According to r2SCAN meta-GGA, Ti2TcPd5 (space group Pmmm) has a shear modulus of 89 GPa and a Young's modulus of 233 GPa.
According to HSE06 hybrid DFT, NbNiTe2 (space group Pmna) has a calculated band gap of 0.00 eV.
At the HSE06 hybrid DFT level, Sr<sub>14</sub>Sn<sub>3</sub>As<sub>12</sub> (space group No. 146) shows a calculated least direct gap of 1.51 eV and a calculated band gap with spin-orbit coupling of 1.46 eV.
According to r2SCAN+U with 0 eV on Mn, a (110)-oriented MnTi<sub>2</sub>O<sub>6</sub> surface (space group No. 136) (on: cation, u: Mn 0) (remark: with the H2O split) has an adsorption energy of H2O on a metal or metalloid ion of -1.74 eV.
At the r2SCAN meta-GGA level, Pr<sub>2</sub>Ti<sub>2</sub>O<sub>5</sub>S<sub>2</sub> (space group No. 139) (remark: 4f moments left out) shows a net moment of 0.00 μB per atom.
At the a learned potential, on slabs that it relaxed and DFT didn't level, CsSc3O5 (space group Pnma) shows a mean surface energy of the equilibrium shape, from slabs that a learned potential relaxed and DFT didn't of 0.92 J/m², a share of the equilibrium shape on its main form of face, from slabs that a learned potential relaxed and DFT didn't of 57 %, a flatness of the equilibrium shape, from slabs that a learned potential relaxed and DFT didn't of 1.28, an elongation of the equilibrium shape, from slabs that a learned potential relaxed and DFT didn't of 1.31 and a sphericity of the equilibrium shape, from slabs that a learned potential relaxed and DFT didn't of 0.88.
At the r2SCAN meta-GGA level, BaSr<sub>2</sub>IF<sub>5</sub> (space group No. 129) shows a density of 4.66 g/cm³ and a cohesive energy of 5.12 eV/atom.
At the GGA-PBEsol level, Ac3O4 (space group P-3m1) shows a density of 8.79 g/cm³, an energy above competing phases of 28 meV/atom and a states at Fermi level of 0.13 per eV per atom.